r2SCAN on HSE06 geometries gives Ir on Al's site in wurtzite AlN (space group P63mc) (charge +1, spin 1/2, about C1 symmetry, nucleus: N with 3 Al at 1.87 to 1.92 Å and 1 Ir at 1.97 Å, 1.97 Å from the atom with the most spin) (remark: in a test radical the isotropic part was over 25% off the all-electron value) an a_iso(¹⁴N) of 12.6 MHz and a ¹⁴N dipolar HFCC A_dip (A∥ = A_iso + 2A_dip) of 6.86 MHz. r2SCAN on HSE06 geometries predicts that Al on Ga's site next to Mg on Ga's site in wurtzite GaN (space group P63mc) (charge 0, spin 1/2, about C1 symmetry, nucleus: N with 3 Ga at 1.90 to 1.91 Å and 1 Mg at 2.04 Å, 3.34 Å from the atom with the most spin) (remark: may not be the lowest state of this charge; not fully relaxed; the cell is far too small for this state; in a test radical the isotropic part was over 25% off the all-electron value) has an a_iso(¹⁴N) of 1.64 MHz and a ¹⁴N dipolar HFCC A_dip (A∥ = A_iso + 2A_dip) of 1.64 MHz.